We ran RPBE on Pb diffusion along the Σ11 (113)[11̄0] symmetric tilt grain boundary in fcc Rh (remark: the same calculation in r2SCAN missed its lab check) and found that its energy of the segregated solute minus that at its most stable site in bulk Rh is -0.46 eV.
When Bi diffusion along the coincidence interface of Rh(111) with Al-terminated α-Al2O3(0001) (matched at 3:1 surface cells, rotated by 30°, Al2O3 strained by -2.2% and -2.2%) is calculated with r2SCAN meta-GGA (remark: this method missed its lab check; an idealized interface; the cell's two interfaces act on each other across the thin layer), the energy of the segregated solute minus that at its most stable site in bulk Rh is -1.33 eV.
We ran DFT (PBEsol) on interphase-boundary diffusion of N along coincidence-matched Rh(111)/Ta-terminated WC-prototype TaN(0001) (16:13 coincidence cell, rotation angle 13.9°, TaN strained by 1.5% and 1.5%) (remark: the same calculation in r2SCAN missed its lab check; an idealized interface) and found that its energy of the segregated solute minus that at its most stable site in bulk Rh is -2.10 eV.
When O diffusion along the coincidence interface of Rh(111) with TiN(001) (16:11 coincidence cell, rotation angle 4.3°, TiN strained by 2.4% and -0.8%) is calculated with DFT (PBEsol) (remark: the same calculation in r2SCAN missed its lab check; an idealized interface), the energy of the segregated solute minus that at its most stable site in bulk Rh is -2.09 eV.